Sr2Ga2Ge (C2/m) | r²SCAN | formation energy -0.59 eV per atom
Ni3Co (P6_3/mmc) | BEEF-vdW | formation energy 0.02 eV per atom
Zr5TiN6 (P-6) | PBEsol | formation energy -1.58 eV per atom
TaV5C6 (C2/m) | MS1 (remark: doubtful: it includes the strain energy of another functional's geometry) | formation energy -0.43 eV per atom
MgCd7Si4 (P-43m) | PBEsol | formation energy 0.15 eV per atom
Hf2VC3 (P-3m1) | HSE06 (remark: doubtful: it includes the strain energy of another functional's geometry) | formation energy -0.84 eV per atom
Y2ScAlO6 (R-3) | PBEsol | formation energy -3.51 eV per atom
Cr2GaC (R3m) | BEEF-vdW (remark: doubtful: it includes the strain energy of another functional's geometry) | formation energy -0.11 eV per atom
Y3NiGa3Sn2 (P-62m) | SevenNet-0 (machine-learned potential) | formation energy -0.64 eV per atom
KNaCa2Br6 (R3) | LDA | formation energy -2.16 eV per atom
Ca3SeC3 (P-6m2) | r2SCAN+D3(BJ)-ATM | formation energy -0.83 eV per atom
RbCa2Cl5 (Immm) | PET-OMAD-S+D3(BJ) (machine-learned potential) | formation energy -2.48 eV per atom